Calculated properties

## LiZrCoGe in F-43m
DFT-LDA results
theoretical widest gap near the Fermi level: 1.277 eV
theoretical gap between filled and empty levels: 1.277 eV

## SnMoS₃Se in C2/m
r2SCAN+rVV10 results
volume: 21.4 Å³/atom

## CsTiTe₂ in C2/c, neutral Cs self-interstitial, 32 atoms per supercell, pure elements as reference
HSE06 hybrid DFT results
remark: doubtful: it includes the strain energy of another functional's geometry
defect formation energy: 0.21 eV

## V₄InC₂Sb in P-6m2, Ta dopant on a vanadium site (site 2 of 2), 1 in every 16 substituted
r2SCAN-L results
density of states within about 0.4 eV of the Fermi level: 0.772 states/eV per atom

## PtSeS in P3m1
rev-vdW-DF2 results
density of states within about 0.4 eV of the Fermi level: 0.225 states/eV per atom
energy of mixing from PtSe2 and PtS2 in the P-3m1 structure: 11.59 meV/atom

## Cd6S5Se in Cm, neutral Cd vacancy (site 3 of 6), 36-atom cell, from the pure elements
WC results
remark: doubtful: it includes the strain energy of another functional's geometry
defect formation energy: 3.99 eV

## Ga7P4As3 in Cm, S substituting for As (site 2 of 3), 1 in 9
GGA-PBEsol results
remark: doubtful
substitution energy: 0.19 eV

## Zr₆RuTe₂ in P31m, S dopant on a Te site, 1 in every 6 substituted
GGA-PBEsol results
substitution energy: -0.69 eV

## MnFe₃Ni in I4mm
r2SCAN meta-GGA results
volume: 12.1 Å³/atom

## inverse Heusler Mn₂CoGe
PBEsol+DMFT results
largest lasting moment of a d shell in the paramagnet: 2.787 μB
largest instantaneous moment of a d shell: 3.109 μB

## YB in R-3m, neutral Y-site vacancy, 28-site supercell, μ_B at the B-rich limit
SG4 results
remark: doubtful: it includes the strain energy of another functional's geometry
defect formation energy: 2.18 eV

## HfZrN₂O in I4mm, (1 0 0) face, 8.0 Å thick
r2SCAN meta-GGA results
electron affinity: 2.17 eV

## Rh₃CuAl₂ in P4/mmm, neutral Rh-site vacancy (14-fold site), 24 atoms per supercell, pure elements as reference
BEEF-vdW results
remark: doubtful: it includes the strain energy of another functional's geometry
defect formation energy: 2.09 eV

## InAl₅ in P4/mmm, Ge dopant on an Al site (site 1 of 3), 1 in every 20 substituted
DFT-LDA results
remark: doubtful: it includes the strain energy of another functional's geometry
substitution energy: 0.20 eV

## Ag₄SbAs₃Se₄ in Pm
r2SCAN meta-GGA results
density: 5.698 g/cm³
mean distance to the nearest neighbour: 2.481 Å
lattice constant a: 6.207 Å
lattice constant b: 4.121 Å
lattice constant c: 12.46 Å
β of the conventional cell: 90.10 °

## MgRhSb in F-43m, Sn dopant on a Mg site, 1 in every 8 substituted
r2SCAN meta-GGA results
substitution energy: 0.36 eV